Computed values

According to r2SCAN+rVV10, an Al atom (in CH6AlN2; bonded to N and C, and to 2 O of the surface) of the adsorbed product of the step O-AlMe2* + N2H4 → O-AlMe(NHNH2)* + CH4 (earlier: AlMe3 monomer binds at O-H and loses Me as CH4) on OH-terminated α-cristobalite SiO2(101) bearing 4.9 single Si–OH groups per square nanometer (surface concentration Γ = 0.61 nm⁻²) (remark: the product may have lower forms) has an Al–N bond length of 1.88 Å, an Al–C bond length of 1.94 Å, a length of the shortest bond from aluminum to surface oxygen of 1.73 Å, a longest Al–O bond length to the surface of 1.90 Å and a height above the topmost non-hydrogen atom of the adsorbate-free surface of 0.8 Å.